Calculated properties

gaseous Ni(acnac)2, acnac: 4-methylamino-3-penten-2-onato by PBE0-D3(BJ) (remark: a ground state's spin is unsure) => permanent electric dipole moment 2.80 D, HOMO level -5.73 eV, calculated HOMO–LUMO gap 4.91 eV, zero-point energy (ZPE) 806.8 kJ/mol, S° at T = 298 K 618 J/(mol K), strongest IR band position (harmonic) 1574 1/cm
a-InGaZnO (In:Ga:Zn = 5:1:3), O atom (bonded to 3 In and 1 Zn at 2.06 to 2.27 Å), defect-free, quenched sample 3 by r²SCAN (remark: such values missed their lab check; a learned potential made the glass) => ¹⁷O C_Q 2.50 MHz, EFG asymmetry parameter η 0.84
FeB-type TiB, (101) top surface, current in that plane and perpendicular to [010], single crystal with fully diffuse surfaces by r²SCAN + a Boltzmann size-effect model (remark: not checked against measurements; its bulk resistivity comes from a calculation that missed its lab check) => square-wire resistivity at 295 K and 5 nm linewidth 64.2 μΩ·cm, square-wire resistivity at 295 K and 10 nm linewidth 43.5 μΩ·cm, square-wire resistivity at 295 K and 20 nm linewidth 33.3 μΩ·cm
Ag in Fm-3m, V on Ag's site by RPBE + defect scattering theory => residual resistivity increase per at.% of defects, dilute limit 7.08 μΩ cm per at.%
coherently strained Zn on Rh(110) by rev-vdW-DF2 (remark: the same calculation in r2SCAN+rVV10 missed its lab check on wetting) => layer 1 addition energy per atom, relative to the equilibrium bulk metal (negative: wets) -1.37 eV, energy per atom to add ML 2, referenced to strain-free bulk metal -0.04 eV, energy per atom to add ML 3, referenced to strain-free bulk metal -0.10 eV, Δγ = (EML/sub − E_sub − N E_bulk)/A -2.14 J/m2, cohesive energy per atom of the first monolayer on the substrate, including film–substrate bonding, vs. free atoms (positive = bound) 2.48 eV, overlayer-to-subsurface energy difference per atom, E_sub − E_surf, for the first ML capped by one substrate layer 0.71 eV
protolytic elimination of HCl from SnCl4 + N2H4 to form Sn(NH2NH)Cl3 in the gas phase by transition-state theory with Eckart tunneling on ωB97M-V//ωB97X-D3(BJ) (remark: this method missed its lab check on rates) => decadic logarithm of the fraction of reactive collisions in the infinite-pressure limit at 100 °C -12.3, decadic logarithm of the fraction of reactive collisions in the infinite-pressure limit at 200 °C -10.6, decadic logarithm of the fraction of reactive collisions in the infinite-pressure limit at 300 °C -9.6, decadic logarithm of the fraction of reactive collisions in the infinite-pressure limit at 400 °C -8.8
Mo(110) (clean) vs. a-SiO2 (4.1 OH nm⁻²), initial uptake of Mo(CO)6 after the inhibitor acetylacetone (enol) (100 Pa; a layer with a one-molecule gap in each cell wherever it stays), precursor at 10 Pa by transition-state theory on r²SCAN+rVV10 (no better than guessing on published processes) (remark: this method missed its lab check on sticking probabilities; first steps on ideal surfaces, not a film's selectivity; one patch of a glass that a learned potential made; the slab has a lower form; this approach missed its lab check on selectivity; uptake on Mo(110) is rough) => log10 of the uptake rate ratio of Mo(110) to SiO2 at 150 °C 9.9, log10 of the uptake rate ratio of Mo(110) to SiO2 at 250 °C 8.8, log10 of the uptake rate ratio of Mo(110) to SiO2 at 350 °C 7.9
platinum replacing one silicon atom 2.8 Å beneath the C54-phase TiSi2(131) surface terminated by silicon and titanium, axes a < b < c by r²SCAN+rVV10 on rescaled rev-vdW-DF2 geometries (remark: the same calculation in rev-vdW-DF2 missed its lab check on pure metals) => ΔE_sub (Pt from Pt(s), Si to Si(s)) 0.28 eV, E_segr from a like site at 4.6 Å depth to this site (negative if exothermic) -0.53 eV
rutile TiO2 with 2 Ga_Ti and 1 V_O per 8-f.u. cell, lowest arrangement found, (110) film clamped to the lattice of MoO2, space group P1, the ideal rutile cell's axes a ≤ b by LDA (remark: not checked against measurements; for one orientation of the dopants; the cell is polar, so this may be a frozen ferroelectric's response; undoped rutile TiO2 comes out much too soft; includes local shifts around the defects) => polarization P from ionic displacements and formal charges 7.0 μC cm⁻²
an extra Sb atom in amorphous Si2N2O, charge 0, mean over cells' lowest sites by DD-PBE0 on r²SCAN geometries (remark: not checked against measurements; a learned potential made the glass; the guest binds to a flaw of the glass in some cells; the glass settled further in some cells) => E_sol vs. isolated Sb atom 0.30 eV
an isolated pair of neutral Os and Pb atoms, lowest electronic state found, head-on collision, by centre-of-mass energy by scalar-relativistic PBE0 (remark: not checked against measurements; lacks spin-orbit coupling, which matters here) => minimum internuclear distance at a collision energy of 1 eV 2.028 Å, minimum internuclear distance at a collision energy of 3 eV 1.952 Å, minimum internuclear distance at a collision energy of 10 eV 1.793 Å, minimum internuclear distance at a collision energy of 30 eV 1.575 Å, minimum internuclear distance at a collision energy of 100 eV 1.295 Å
elementary step CH3C(CH)NH* → CH3C(CH)N* + H* at the Al/Ni-terminated (110) surface of NiAl by optB88-vdW//rev-vdW-DF2 (remark: the same calculation in rev-vdW-DF2 missed its lab check) => activation energy (Ea) relative to the adsorbed reactant state 1.39 eV